Formula  Symmetry  Theory  Mean atomic volume [Å^3/atom]
TbAu3In2  P63/mmc  r2SCAN  21.1
cubic perovskite SrMoO3  -  r2SCAN  12.7